{"compound": "Nb2P3", "space_group": "#187", "method": "WC", "D(E) averaged from about 0.2 eV below to about 0.2 eV above E_F [states/eV per atom]": 0.720}
{"compound": "ZnSiN2", "space_group": "#122", "system": "biaxially strained by +1.2% in the (001) plane", "method": "r2SCAN", "cell length a [Å]": 4.497, "c [Å]": 8.189, "theoretical density [g/cm³]": 4.872, "average nearest-neighbor distance [Å]": 1.826, "distance from silicon to the closest atom in its first coordination shell [Å]": 1.749, "longest Si bond length in the first coordination shell [Å]": 1.749}
{"compound": "Co2HfSi2", "space_group": "#139", "system": "ε_biax = +1.5% in the (100) plane, all other strains zero", "method": "HSE06", "remark": "without LO-TO splitting", "top zone-centre optical mode [cm^-1]": 500}
{"compound": "Cs2NaInCl4", "space_group": "#10", "method": "r2SCAN", "theoretical density [g/cm³]": 3.279, "average nearest-neighbor distance [Å]": 3.113, "cell length a [Å]": 7.969, "unit-cell parameter b [Å]": 4.580, "c [Å]": 8.000, "angle between the a and c axes of the conventional cell [degrees]": 108.9}
{"compound": "RbCoF6", "space_group": "#166", "method": "LDA", "ΔE_f [eV per atom]": -2.27}
{"compound": "BeZnSi2Bi4", "space_group": "#82", "method": "r2SCAN", "ΔE_f [eV per atom]": 0.25}
{"compound": "Cd6SSeTe4", "space_group": "#156", "method": "rVV10", "remark": "without LO-TO splitting", "top zone-centre optical mode [cm^-1]": 175}
{"compound": "Ba2TlSbO6", "space_group": "#87", "method": "r2SCAN", "remark": "doubtful", "mean clamped-ion dielectric constant": 5.284, "direction-averaged n(0)": 2.299}
{"compound": "SrPdAuSi2", "space_group": "I-4m2", "method": "PBEsol", "c33 [GPa]": 173.1, "c44 [GPa]": 57.16, "Poisson's ratio (Voigt–Reuss–Hill average)": 0.303, "longitudinal sound speed in the polycrystalline material [km/s]": 4.584, "shear sound speed (polycrystalline) [km/s]": 2.436, "elastic-constant Debye temperature T_D [K]": 305.5}
{"compound": "MgSnP2", "space_group": "I-42d", "method": "LDA", "cell volume per atom [Å³/atom]": 24.2}
{"compound": "ordered HfTe0.75Se0.25", "space_group": "#107", "method": "HSE06+D3(BJ)", "remark": "doubtful: it relaxed to a cell whose proportions differ from the given one's by over 8%", "ΔE_f [eV per atom]": -1.01}
{"compound": "Ag9Au", "space_group": "#123", "method": "GFN1-xTB (tight binding)", "cell volume per atom [Å³/atom]": 19.0}
{"compound": "Sn2Ge2S3Se", "space_group": "Cm", "system": "+1% biaxial strain in the (001) plane", "method": "PET-OMat-S (machine-learned potential)", "lowest optical phonon frequency at Γ (imaginary shown as negative) [cm^-1]": 54.12}
{"compound": "Nb2Ti2CN3", "space_group": "#6", "method": "SevenNet-l3i5 (machine-learned potential)", "ΔE_f [eV per atom]": -1.02}
{"compound": "BaLuAgSe3", "space_group": "#63", "method": "PBEsol", "static ε_r": 17.6}
{"compound": "MgAg2SiS4", "space_group": "I-42m", "system": "on the lattice of MgAg2GeS4", "method": "PBEsol", "static ε_r": 8.8}